[PBEsol on rescaled r2SCAN geometries] CuAl2 (I4/mcm), Br at a vacancy trap on the Cu sublattice, 6 Al and 2 Cu around Br, after a single Al atom has migrated from its regular site to one normally occupied by Cu (remark: not checked against measurements; the small cell strains the interstitial, raising its energy): binding energy of interstitial Br to the vacancy (positive if they attract, without zero-point energy) = 1.13 eV, binding energy of interstitial Br to the vacancy (positive if they attract, with zero-point energy from r2SCAN) = 1.14 eV